| compound | symmetry | case | method | remark | result |
|---|---|---|---|---|---|
| Ti₂Hf₃WC₃ | P3m1 | - | HSE06 | - | density of states within about 0.2 eV of the Fermi level 0.492 states/eV per atom |
| CsBrF2 | Pnnm | - | PET-MAD-S 1.6 (machine-learned potential) | - | formation energy -1.98 eV per atom |
| Ag₂AuIn | F-43m | - | PET-MAD-S 1.6 (machine-learned potential) | - | formation energy -0.09 eV per atom |
| Ba2Bi2O5 | P21/c | - | vdW-DF3-opt1 | - | volume 18.4 Å³ per atom |
| Sr4CaS5 | I4/mmm | - | HSE06 | - | elastic constant C13 20.53 GPa; elastic constant C33 117.6 GPa; elastic constant C44 28.73 GPa; Poisson's ratio (Hill average) 0.226; longitudinal speed of sound in a polycrystal 5.399 km/s; transverse speed of sound in a polycrystal 3.213 km/s |
| orthorhombic CsPbBr₃ | - | -0.8% uniaxial strain along [010] | PET-MAD-S 1.6 (machine-learned potential) | - | energy relative to the unstrained cell 0.153 meV/atom; uniaxial stress, positive in tension -0.156 GPa |
| Sr₂TeF₂ | I4/mmm | - | r2SCAN | - | hole mass (harmonic mean over directions) 0.640 m_e |
| NbIrCo₂ | P4/mmm | -0.8% biaxial strain in the (110) plane | r2SCAN | - | lattice constant a 3.723 Å; lattice constant c 3.667 Å; density 13.17 g/cm³; mean distance to the nearest neighbour 2.613 Å; shortest distance from Ir to its first shell of neighbours 2.613 Å; longest distance from Ir to its first shell of neighbours 2.650 Å |
| ordered Sr₀.₇₅Ca₀.₂₅Cl₂ | Pm-3m | - | rVV10 | - | volume 27.5 Å³ per atom |
| Sc₃Ni₂Zn | P4/mmm | -2.4% biaxial strain in the (100) plane | PET-OMat-S (machine-learned potential) | without LO-TO splitting | highest zone-center phonon 268 cm⁻¹ |
| Si₇C | Pm | - | r2SCAN | - | lowest optical phonon at the zone centre (negative if imaginary) 98.64 cm⁻¹ |
| WB2 | R-3m | - | WC | - | density of states within about 0.2 eV of the Fermi level 0.300 states/eV per atom |